Calculated properties

Formula, Case, Method, Remark, "Reaction energy to the adsorbed products, relative to the separated reactants [eV]", E(separated products) − E(separated reactants) [eV]
OH-terminated amorphous HfO2 (6.7 OH nm⁻²), "reaction C2F3O2* + H2O → CF3COOH + OH* at a full inhibitor layer of CF3COOH (bound by CF3COOH + OH* → C2O2F3* + H2O; 4.2 per nm²), 1.19 nm² supercell", HSE06-D3(BJ)//r²SCAN+rVV10, r2SCAN+rVV10 missed its lab check on layers' densities and losses; one patch of a glass that a learned potential made, 0.40, 1.04